DFT results

Formula & Space group & System & Functional & Result \\
\hline
EuSbO4 & P2/c & U: 5, valence: 3 & r2SCAN+U, with Eu³⁺ and U = 5 eV & E$_g$ (r2SCAN+U, 4f electrons included) 2.28 eV \\
MnCrF$_4$ & I4$_1$md & - & r2SCAN & net spin moment 0.17 μB/atom \\